Simulation summary

Formula; Case; Theory; Remark; Length of the shortest aluminum–oxygen bond [angstrom]; Maximum Al–O bond length [angstrom]; d(Al–F_ads) [angstrom]
clean α-Al₂O₃(0001); "surface Al atom (bonded to 3 O, and to F of the adsorbate; 0.5 Å above the adsorbate-free surface's top heavy atom) beside reacted HF (split into F (on Al) and H (on O)), adsorbate coverage of 0.73 per nm²"; r2SCAN+rVV10; other products may be lower; 1.72; 1.88; 1.66